Compound  Symmetry  Functional  Remark  Result  experiment
β-(AlxGa1−x)2O3 (x = 0.25)/β-(AlxGa1−x)2O3 (x = 0.75) heterojunction on a (010) β-AlGaO3 substrate  -  a dielectric-dependent hybrid + SOC  this method failed a lab check: barrier for holes  hole barrier from the first layer into the second 0.210 eV  -
NbSi2 on InAs(001)  -  r2SCAN  -  interface energy 1.26 J/m²  -
tetragonal Mo3B2(201) contact on cubic BeS(110)  -  r2SCAN+rVV10 with HSE06 band edges  this method failed a lab check: a barrier's change between two metals on one substrate  electron barrier 1.78 eV; hole barrier 2.30 eV  -
cubic RbCaF3(100)/tetragonal SnO(001)  -  r2SCAN+rVV10  -  work of separation 0.226 J/m²; shortest distance across 3.28 Å; interface dipole -0.299 eV  -
L21 Co2MnGe(100) contact on orthorhombic SrZrO3(010)  -  r2SCAN+rVV10 with HSE06 band edges  this method failed a lab check: a barrier's change between two metals on one substrate  electron barrier 1.78 eV; hole barrier 3.52 eV  -
orthorhombic GeS(100)/SiC(110) [F-43m]  -  r2SCAN+rVV10  -  work of separation 2.00 J/m²; shortest distance across 2.01 Å; interface dipole -0.862 eV  -
Hf2PtBe3  P63/mmc, hexagonal  PBEsol  -  density 11.89 g/cm³; energy above competing phases 78 meV/atom; states at Fermi level 0.38 per eV per atom  -
Pm-3m KTaO3(110) on P63/mmc AgAlO2(10-10)  -  r2SCAN+rVV10 with HSE06 band edges  -  valence offset (film less substrate) -2.37 eV; conduction offset (film less substrate) -1.82 eV  -
F-43m ZnSe(110) on P21/c La2Si2O7(011)  -  r2SCAN+rVV10  -  work of separation 0.708 J/m²; shortest distance across 1.99 Å; interface dipole 2.70 eV  -
CrB-type YSi  -  r2SCAN  -  calculated band gap 0.00 eV  band gap = 0 eV (metallic, no gap)
cubic LiI(110)/β-Ba2TiO4(10-1) stack  -  r2SCAN+rVV10 with HSE06 band edges  -  valence offset (film less substrate) 1.17 eV; conduction offset (film less substrate) 0.366 eV  -
hexagonal AuSn(10-10)/orthorhombic SrZrO3(010)  -  r2SCAN+rVV10  this method failed a lab check: work of separation  work of separation 0.785 J/m²  -
orthorhombic SrHfO3(001)/tetragonal CuGaSe2(110) stack  -  r2SCAN+rVV10 with HSE06 band edges  -  valence offset (film less substrate) -3.01 eV; conduction offset (film less substrate) 1.37 eV  -
Fm-3m TaN(100) on P63mc BeO(10-10)  -  r2SCAN+rVV10 with HSE06 band edges  this method failed a lab check: a barrier's change between two metals on one substrate  electron barrier 4.37 eV; hole barrier 5.23 eV  -
Im-3m Nb(110) on F-43m ZnS(110)  -  r2SCAN+rVV10 with HSE06 band edges  this method failed a lab check: a barrier's change between two metals on one substrate  electron barrier 0.811 eV; hole barrier 2.59 eV  -
Ag(110)/MoTe2 monolayer contact  -  r2SCAN+rVV10 with HSE06 band edges  this method failed a lab check: a barrier's change between two contacts, against spectra  electron barrier 0.404 eV; hole barrier 0.972 eV  -
L21 Co2MnGe(111)/hexagonal Dy(0001)  -  r2SCAN+rVV10  -  work of separation 4.15 J/m²; shortest distance across 2.43 Å; contact potential 0.915 eV  -
cubic AgBr(100)/orthorhombic PbZrO3(001)  -  r2SCAN+rVV10  -  work of separation 0.960 J/m²; shortest distance across 2.42 Å; interface dipole 1.22 eV  -
I4/mmm WSi2(110) on F-43m SiGe(110)  -  r2SCAN+rVV10  this method failed a lab check: work of separation  work of separation 2.47 J/m²  -
P63mc BeO(0001)A on R-3c LaAlO3(0001)  -  r2SCAN+rVV10 with HSE06 band edges  -  valence offset (film less substrate) 0.461 eV; conduction offset (film less substrate) 4.81 eV  -
Mg2Sc2O5 gate dielectric on GaN  -  dielectric-dependent PBE0  a learned potential made the glass  calculated insulator gap 5.77 eV  -
monoclinic Ir4Si5(100) contact on cubic ZrO2(111)  -  r2SCAN+rVV10 with HSE06 band edges  this method failed a lab check: a barrier's change between two metals on one substrate  electron barrier 0.836 eV; hole barrier 4.16 eV  -
cubic SrSe(100)/tetragonal PtS(101) stack  -  r2SCAN+rVV10 with HSE06 band edges  -  valence offset (film less substrate) -0.768 eV; conduction offset (film less substrate) 0.605 eV  -
cubic CoSi2(111)/cubic ScAl3(111)  -  r2SCAN+rVV10  -  work of separation 2.69 J/m²; shortest distance across 2.47 Å; contact potential 0.829 eV  -